According to HSE, N occupying the oxygen site in a-InGaZnO₄ (at an O site originally bonded to Ga at 1.89 Å, Zn at 2.07 Å, In at 2.13 Å, Zn at 2.15 Å) (remark: a learned potential made the glass; not checked against measurements, and a related check on crystals missed; a single hole may be bound too weakly; one site in one model) has a transition level below conduction band (+1/0) of 0.65 eV, a transition level below conduction band (0/-1) of 0.62 eV, a transition level above valence band (+1/0) of 1.83 eV and a transition level above valence band (0/-1) of 1.86 eV.